{"formula": "SiCl3N(CH3)2(ads) → SiCl2N(CH3)2(ads) + Cl(ads) on Ti5Si3(0001) with mixed Si/Ti termination", "xc": "r²SCAN+rVV10//rev-vdW-DF2", "remark": "the same calculation in rev-vdW-DF2 missed its lab check; run without spin, with rev-vdW-DF2's change with spin added; the program warned about an electronic state; the saddle is mainly another motion than the bond's breaking", "forward barrier E_a,fwd, referenced to the adsorbed reactant [eV]": 0.01, "E_TS relative to the gas-phase reactant [eV]": -1.13}
{"formula": "step 1,3-cyclohexadiene* → cyclo[CH2CHCHCHCHCH]* + H* on Ru(0001) bearing a precoverage of 5.9 Cl atoms per nm²", "case": "1.02 nm² cell, chd: 1,3-cyclohexadiene", "xc": "r²SCAN+rVV10//rev-vdW-DF2", "remark": "the same calculation in rev-vdW-DF2 missed its lab check on clean surfaces' barriers; any barrier to entering the layer is left out", "E_TS relative to the gas-phase reactant [eV]": -1.26}
{"formula": "gaseous CH2=NH", "case": "name: methanimine", "xc": "binary-encounter-Bethe (BEB) theory on G0W0 levels//ωB97X-D3(BJ)", "remark": "not checked against measurements", "electron-impact ionisation rate coefficient for Maxwellian electrons at kT = 2 eV [m³/s]": 7.9e-17, "electron-impact ionisation rate coefficient for Maxwellian electrons at kT = 3 eV [m³/s]": 7.5e-16, "electron-impact ionisation rate coefficient for Maxwellian electrons at kT = 5 eV [m³/s]": 5.4e-15, "electron-impact ionisation rate coefficient for Maxwellian electrons at kT = 10 eV [m³/s]": 3.1e-14}
{"formula": "amorphous In-Ga-Zn-O (In:Ga:Zn = 1:4:1)", "case": "Ga atom (neighbours O at 1.93, 1.99, 2.03 and 2.05 Å; H at 1.82 Å; nearest metal Ga at 2.97 Å; 1.67 Å from the defect) at an O vacancy holding one H (charge 0; as H on metal; the missing O was bonded to 2 Ga; nearest metals Ga at 1.7 Å, Ga at 2.1 Å, Ga at 2.7 Å, Zn at 2.8 Å and Zn at 3.1 Å)", "xc": "HSE06 on r²SCAN geometries", "remark": "a learned potential made the glass; it may ionize in a larger cell; this form is never the stable one in HSE06", "local s spin magnetization inside the PAW sphere [electrons]": 0.044, "α minus β p-electron population in the atom's PAW sphere [electrons]": 0.042, "atomic d spin population ρ_d within the PAW radius [electrons]": 0.013}
{"formula": "RhSi", "sg": "Pnma", "case": "niobium on the silicon site", "xc": "optB86b-vdW on r²SCAN geometries", "remark": "not checked against measurements", "dissolution energy of Nb with elemental bulk Nb and Si as reference states [eV]": 2.28}
{"formula": "Mg_W at the (112)[1-10] symmetric tilt grain boundary in C11b WSi2", "case": "solute at its minimum-energy site, area per solute 0.82 nm²", "xc": "r2SCAN", "r_min(Mg–Si) measured from the solute [Å]": 2.63, "r_min(Mg–W) measured from the solute [Å]": 3.40, "Voronoi atomic volume of segregated Mg [Å³]": 16.8}
{"formula": "pristine rutile SnO2(110) after substitution of 2 Br for each of 0.8 O/nm²", "case": "reaction O(surface) + Br2(g) → 2 Br(surface) + 1/2 O2(g), 1.29 nm² supercell", "xc": "HSE06//r²SCAN+rVV10", "remark": "not checked against measurements; sensitive to the slab's thickness", "mean ΔE_rxn from zero up to this coverage [eV]": -0.66}
{"formula": "interstitial H in amorphous Ga-Sn-Zn-O with an Ga:Sn:Zn atomic ratio of 1:2:4", "case": "average over sites", "xc": "HISS", "remark": "a learned potential made the glass; not checked against measurements; a larger cell would probably lower r2SCAN's barrier at some sites", "E_a,min of the single hop from H on metal to hydroxyl, q = -1 [eV]": 1.15}
{"formula": "Si2CN4", "sg": "Aea2", "case": "tantalum on the silicon site", "xc": "r²SCAN with HSE06 band edges", "remark": "spin-orbit coupling matters here, and is left out; less sure for a partly filled d or f shell; the carriers may be the host's own; a charge may not be stable; the host's gap may be too narrow; this method missed its lab check", "trap level E_t − E_v (−/2−) [eV]": 4.70, "trap depth E_c − E_t (−/2−) [eV]": 1.08}
{"formula": "substrate-free MoS2 monolayer with sulfur vacancies on 1/16 of its top-face S sites and adsorbed W(CO)6", "case": "molecularly adsorbed at 0.72 per nm²", "xc": "RPBE-D3//r²SCAN+rVV10", "remark": "not checked against measurements; at best metastable, as a reacted form is lower in r2SCAN+rVV10", "E_ads (negative for stable adsorption) [eV]": -0.52}
{"formula": "vacancy-compensated Y-doped HfO2 in the antipolar Pbca structure, 12.5% Y on cation sites, 3.12% V_O on O sites", "case": "epitaxially strained to the (001) plane of the polar phase at 0% biaxial strain, in its own lowest-energy orientation, single Hf28Y4O62 SQS", "xc": "r²SCAN+rVV10", "remark": "not checked against measurements", "energy referenced to the polar Pca21 film [meV per formula unit]": -4.3}
{"formula": "Rh", "sg": "Fm-3m", "case": "tensile loading in the [221] direction, uniaxial stress state", "xc": "RPBE", "tensile stress (true) at 1% extension [GPa]": 3.85, "tensile stress (true) at 2.5% extension [GPa]": 8.97, "tensile stress (true) at 5% extension [GPa]": 15.6, "tensile stress (true) at 7.5% extension [GPa]": 19.7}
{"formula": "reaction of adsorbed cyclo[CCCH2CH2CHCHCH2CH2] with adsorbed O to adsorbed cyclo[CCCH2CH2CCHCH2CH2] and OH on Ir(100)", "xc": "r²SCAN+rVV10//rev-vdW-DF2", "remark": "not checked against measurements", "surface reaction energy ΔE, each adsorbate in its own cell [eV]": -0.65}
{"formula": "clean monoclinic HfO2(001) slab", "case": "O atom (bonded to O and 2 Hf of the surface) of adsorbed atomic O, coverage 0.95 × 10¹⁴ cm⁻²", "xc": "PBEsol ΔSCF on r²SCAN+rVV10 geometries", "remark": "not checked against measurements; the surface is metastable, as it has a lower form; less sure, as electrons probably drifted into a level that the hole pulls down", "O 1s chemical shift referenced to the oxygen atom bonded to 2 H in the free H2O molecule [eV]": -1.99}
{"formula": "TiN/Al0.67Sc0.33N/TiN stack in short circuit ((0001)-oriented wurtzite film, Ti-terminated (111) electrodes)", "case": "8 cation planes thick, ordered alloy with zigzag chains of the rarer cation, rock-salt TiN strained to fit the film, single domain, with Al in place of the metal of the electrode's first plane at its top interface, polarized toward the top interface, at the interface that the polarization points away from", "xc": "r²SCAN+rVV10", "remark": "not checked against measurements; the electrode is strained by up to 5.6%", "N(film)–Ti(electrode) contacts per unit interface area [per nm²]": 25.3, "minimum distance between N in the film and Ti in the electrode [Å]": 2.23, "mean separation of film N and electrode Ti atoms in contact across the interface [Å]": 2.29, "Al(film)–Ti(electrode) contacts per unit interface area [per nm²]": 14.5, "minimum distance between Al in the film and Ti in the electrode [Å]": 2.61, "mean separation of film Al and electrode Ti atoms in contact across the interface [Å]": 2.87}
{"formula": "cristobalite-like GeSe2", "sg": "I-42d", "case": "lead on the germanium site", "xc": "r²SCAN+rVV10", "nearest-neighbour Pb–Se distance, charge state -2 [Å]": 2.82, "displacement of Pb from the lattice site in charge state -2 [Å]": 0.58}